Simulation summary

Formula & Symmetry & Functional & Result \\
\hline
NaAcS$_{2}$ & P6$_{3}$/mmc, No. 194 & DFT (r2SCAN) & density 4.60 g/cm³; cohesive energy 4.69 eV/atom \\
VReO$_{6}$ & I4, No. 79 & DFT (r2SCAN) & density 5.41 g/cm³; energy above competing phases 36 meV/atom; cohesive energy 5.63 eV/atom \\